Computed values

otherwise H-covered Si(001)-2×1, reaction H2O(g) → OH* + H* (dissociative adsorption) at the two atoms of one dimer (bare Ge and bare Ge), 2.36 nm² cell by transition-state theory on r2SCAN+rVV10 (remark: this method missed its lab check on barriers) → log10[k(800 °C)/s⁻¹], starting from the adsorbed state 9.5, log10[k(1000 °C)/s⁻¹], starting from the adsorbed state 9.9
hydrogen-terminated silicon (111) with one Si-H bond per top-layer atom, etch step (*Si)SiH2F + HF(g) + H2O(g) → *SiH + H2O(g) + SiH2F2(g) (HF breaking the last Si-Si back bond, with H2O as the proton's relay), in-plane cell area of 1.15 nm² by transition-state theory on r2SCAN+rVV10 (remark: this method missed its lab check on barriers) → log base 10 of the per-second reaction rate constant of the adsorbed species at 25 °C -6.3, log base 10 of the per-second reaction rate constant of the adsorbed species at 250 °C 0.5, log base 10 of the per-second reaction rate constant of the adsorbed species at 600 °C 4.0
α-cristobalite SiO$_{2}$(101) with single silanols (one OH per surface Si) at 4.9 per nm², reaction O-Ta(NMe2)4* + H → O-Ta(NMe2)3* + HNMe2 (ligand's removal by a hydrogen atom; following O-H* + Ta(NMe2)5 → O-Ta(NMe2)4* + HNMe2; the grafted Ta is bonded to one O of the surface), surface supercell of 1.63 nm² by transition-state theory on r2SCAN+rVV10 (remark: not checked against measurements; an electron probably moves on adsorption; the surface has already gained unpaired spins) → log10[k(100 °C)/s⁻¹], starting from the adsorbed state 8.1, log10[k(200 °C)/s⁻¹], starting from the adsorbed state 9.2, log10[k(300 °C)/s⁻¹], starting from the adsorbed state 9.9, log10[k(400 °C)/s⁻¹], starting from the adsorbed state 10.4